At the HSE06 level, Ba4Rh2AuZn in #187 shows a density of states within about 0.4 eV of the Fermi level of 0.626 states/eV per atom.